Computed values

compound & space group & system & functional & remark & result & observed \\
\hline
zinc-blende tantalum monocarbide(110) slab & - & 10.1-Å-thick slab & PW91 & doubtful: it includes the strain energy of another functional's geometry & surface energy γ 2.26 J m-2 & TaC (phase not stated): mean surface energy = 1.29 J/m² (1373 K) \\
ordered Ge$_{1.5}$Si$_{1.5}$N$_4$ & Imm2, orthorhombic & point defect Si$_{Ge}^{0}$ (4-fold site), supercell of 28 atoms & HSE06 & - & calculated largest E$_g$ near the Fermi energy 3.143 eV; calculated gap between the highest occupied and lowest unoccupied levels 3.143 eV & - \\